HSE06 gives a (100)-oriented NaNiO2 surface [Pmmn, No. 59] (4.2 Å thin film) a calculated band gap of 1.54 eV.

TPSSh predicts that Mg2ZrTiO6 [P21/c, No. 14] (remark: doubtful: it includes the strain energy of another functional's geometry) has an energy of mixing from MgTiO3 and MgZrO3 in the Pnma structure of 12.48 meV/atom.

r2SCAN gives InSn2Te3 [P-3m1, No. 164] a lattice constant a of 4.467 Å, a lattice constant c of 10.95 Å, a density of 6.451 g/cm³, a mean distance to the nearest neighbour of 3.155 Å and a shortest distance between two atoms of 3.150 Å.

PBEsol gives a neutral N vacancy defect (site 2 of 5) in Ga7AlN5P3 [Pm, No. 6] (32-atom simulation cell, with respect to the elemental phases) a defect formation energy of 1.51 eV.

LDA predicts that Ta3Si2 [P4/mbm, No. 127] (remark: doubtful: it includes the strain energy of another functional's geometry) has an energy of formation of -0.59 eV per atom.

PBEsol gives the (010) surface of BaMgF4 [Cmc21] (7.3 Å film) an ionization potential of 8.26 eV.

r2SCAN predicts that the (010) surface of Rh5Si3 [Pbam] (10.1 Å film) has a work function of 4.30 eV.

HSE06 gives a (10-10)-oriented Fe2Co3Ge surface [P-3m1, No. 164] (10.3 Å thin film) (remark: doubtful: it includes the strain energy of another functional's geometry) a surface energy of 2.37 J/m².

SCAN predicts that a (110)-oriented InAlAsSb surface [Pmn21, No. 31] (7.5 Å thin film) has an electron affinity of 3.81 eV.

LDA predicts that As substituting for Ge in Ca3ZnAl3Ge2 [P31m] (1 in 6) has a density of states within about 0.4 eV of the Fermi level of 0.338 states/eV per atom.

PBEsol gives I at the Se position in Ni5InSe [P4/mmm, No. 123] (site fraction 1/4) a substitution energy of 1.96 eV.

SevenNet-l3i5+D3(BJ) (machine-learned potential) predicts that BaSr2Si3O9 [R3m, No. 160] has an energy of formation of -2.88 eV per atom.

BEEF-vdW predicts that a neutral native S interstitial in Zn7S5SeTe [R3m, No. 160] (42-atom simulation cell, with respect to the elemental phases) (remark: doubtful: it includes the strain energy of another functional's geometry) has a defect formation energy of 1.57 eV.

r2SCAN gives NiSe2 [I41/amd] a density of states within about 0.4 eV of the Fermi level of 0.430 states/eV per atom.

PBEsol gives neutral Cu at an interstitial site in InGa2B2Sb5 [Cm, No. 8] (30-atom host supercell) a largest shift of a host atom of 0.630 Å.

r2SCAN predicts that PtTiAl3 [P3m1, No. 156] has a volume of 17.2 Å³ per atom.

PBEsol predicts that a (001)-oriented V2Ni3 surface [Cmcm, No. 63] (6.1 Å thin film) has a net moment of 0.21 μB per atom.

SevenNet-0 (machine-learned potential) gives Mn at the Mo position in TaMoFe4 [F-43m, No. 216] (site fraction 1/4) a substitution energy of 0.61 eV.

r2SCAN gives FeCoGa [I4mm] a density of states within about 0.4 eV of the Fermi level of 0.582 states/eV per atom, a spin polarisation near the Fermi level of -53.44 % and a largest spin moment on one atom of 2.847 μB.

PBEsol predicts that a (001)-oriented MgCu4P2 surface [P42/mnm, No. 136] (5.6 Å thin film) has a work function of 4.99 eV.

r2SCAN gives a neutral Sb-on-Ti antisite (next to 4 In, 2 Sb and 6 Ti) in Ti5In2Sb [I4/mmm] (32-atom cell) a mean outward shift of the defect site's first shell of neighbours of 0.029 Å and a largest shift of a host atom of 0.198 Å.

WC predicts that a film with its surfaces parallel to the (110) planes of GaAlGe (around 11 Å in thickness, indices relative to the ordered structure's axes, outermost Al exchanged for In) has a density of states within about 0.2 eV of the Fermi level of 0.422 states/eV per atom.

r2SCAN+D3(BJ) predicts that a neutral Sn vacancy in a sheet of Sn2HfF8 (33-atom cell) has a calculated widest gap near the Fermi level of 4.550 eV and a calculated gap between filled and empty levels of 4.550 eV.

SG4 gives the (010) surface of Cd2ZnS2Te [Imm2] (6.3 Å film) (remark: doubtful: it includes the strain energy of another functional's geometry) a surface energy of 0.37 J/m².